Compound; Symmetry; Case; Method; Density of states within about 0.4 eV of the Fermi energy [states/eV per atom]
tetragonal La2Ir4NiGe3; P-4m2, no. 115; Ag-for-Ir substitution (site 2 of 3), sublattice concentration 1/12; HSE; 0.476